Computed values

* Mg2TiCrO6 (P4/mmm): DFT-PBE density of electronic states g(E) within roughly 0.2 eV on either side of the Fermi level 0.313 states/eV per atom, spin polarisation of the electronic states near the Fermi level 99.48 %, max. atomic spin moment m_s 1.816 μ_B
* TiSi2C3 (P3m1), pressurized to 10 GPa: DFT (LDA) density of electronic states g(E) within roughly 0.2 eV on either side of the Fermi level 0.328 states/eV per atom